Q: What does GAM give for Zr₃PtCu₂Al₃ in P-62m, no. 189 (remark: doubtful: it includes the strain energy of another functional's geometry)?
A: The heat of formation is -0.5 eV/atom.